DFT results

ZrNbGa4 [P6/mmm] by GGA-PBEsol -> density of states within about 0.2 eV of the Fermi level 0.895 states/eV per atom
Lu5Cu4Al [P4/mmm] by LDA -> density of states within about 0.2 eV of the Fermi level 0.593 states/eV per atom
FeNi6Ge [P4/mmm] by LDA -> density of states within about 0.2 eV of the Fermi level 0.784 states/eV per atom, spin polarisation near the Fermi level -34.07 %, largest spin moment on one atom 2.761 μB
L21 FeCo2Ga, under 6 GPa pressure by HSE -> density of states within about 0.2 eV of the Fermi level 0.483 states/eV per atom, spin polarisation near the Fermi level -47.30 %, largest spin moment on one atom 3.055 μB